First-principles data

We ran LDA on palladium tin sulfide (PdSnS4) (space group #2) and found that its bulk modulus K is 63 GPa.
We ran r2SCAN on neutral O_i in iron silver copper oxide (FeAg2CuO4) (space group #10) (32-atom supercell) (remark: doubtful) and found that its total spin moment m_s of the cell is 8.057 Bohr magnetons and its largest local spin magnetic moment μ_spin is 3.992 Bohr magnetons.
We ran HSE06 on titanium niobium carbide (TiNb2C2) (space group #15) and found that its calculated E_g is 0.00 eV.
When hafnium-site vanadium in calcium lanthanum hafnium oxide (CaLa2HfO6) (space group #146) (1 out of 4) is calculated with WC (remark: doubtful: it includes the strain energy of another functional's geometry), the substitutional energy is 3.62 eV.
We ran r2SCAN on potassium indium chloride (K2InCl3) (space group #71) and found that its Voigt–Reuss–Hill shear modulus is 8.26 GPa, its aggregate Young's modulus Y (VRH) is 21.77 GPa, its polycrystalline Poisson's ratio ν (Hill average) is 0.318, its longitudinal sound velocity v_l (polycrystalline) is 3.440 km/s, its polycrystalline shear wave velocity is 1.777 km/s and its θ_D from elastic constants is 187.2 K.
We ran LDA on PbCuAsF (space group #129) and found that its calculated E_g is 0.00 eV.
When a (11-20) slab of HfZrAsP (space group #187) (7.4 Å thick film) is calculated with HSE06 (remark: doubtful: it includes the strain energy of another functional's geometry), the surface energy is 1.75 J/m2.
When a (110) slab of intermetallic RuPt2Ni2Al5 (space group #99) (8.5 Å thick film) is calculated with HSE06, the DOS within ~0.2 eV of E_F is 0.334 states/eV per atom.